Computed values

compound, case, theory, remark, result
SrZrO3 perovskite with combined La_Sr and K_Sr substitution (1 and 1 per 8 f.u.), "unstressed, most stable arrangement identified, Pm space group", r2SCAN+rVV10, not checked against measurements, average length of the bonds to zirconium 2.097 Å; shortest bond distance involving zirconium 2.059 Å; effective coordination number (ECoN) of Zr 6; maximum Zr displacement from the ideal position 0.05 Å; maximum O displacement from the ideal position 0.54 Å
"P21/c Hf0.25Zr0.75O2 with 3.12% of the cations replaced by Ca, charge-balanced by O vacancies at 1.56% site concentration", "fully relaxed, single Zr24Hf7CaO63 SQS", r2SCAN+rVV10, -, average bond distance of Zr to its bonded neighbors 2.137 Å